Calculated properties

polar o-phase of HfO2 (Pca2₁), film constrained in plane to the (011) net of the polar phase, biaxially strained by +1%, in its own energetically favored orientation by r2SCAN (remark: not checked against measurements) -> calculated band gap 5.0 eV
polar orthorhombic ZrO2 (space group 29) with cation-site Be at 9.38% and compensating O vacancies on 4.69% of the O sublattice, zero stress, one Zr29Be3O61 special quasirandom structure (SQS) by HSE06 (remark: not checked against measurements; a more distorted form of the stress-free polar phase is lower) -> calculated band gap (counting any defect levels) 5.3 eV
monoclinic (P21/c) Hf0.5Zr0.5O2 with La on 6.25% and Ti on 3.12% of cation sites and compensating vacancies on 1.56% of O sites, zero stress, one Zr15Hf14La2TiO63 special quasirandom structure (SQS) by HSE06 on r2SCAN+rVV10 geometries (remark: not checked against measurements) -> calculated band gap (counting any defect levels) 4.4 eV
polar orthorhombic Hf0.5Zr0.5O2 (space group 29) with cation-site La at 6.25% and compensating O vacancies on 1.56% of the O sublattice, in-plane cell vectors of the polar phase's (001) plane scaled by 0% biaxial strain, own orientation of lowest energy, one special quasi-random Hf15Zr15La2O63 cell by LDA (remark: not checked against measurements) -> calculated band gap (counting any defect levels) 3.5 eV